Calculations on the reaction [C5H14NSi]* + HfCl4 → Cl* + [C5H14NSi]HfCl3* at a full inhibitor layer of (dimethylamino)trimethylsilane (bound by SiMe3(NMe2) → SiC5H14N* + ½ H2; 2.0 per nm²) on pristine W(110) (slab cell with a surface area of 1.48 nm²) with r²SCAN+rVV10 yield a reacting Hf-N distance at the transition state of 4.43 Å, a reacting Hf-Cl distance at the transition state of 3.48 Å and a reacting Cl-W distance at the transition state of 4.49 Å.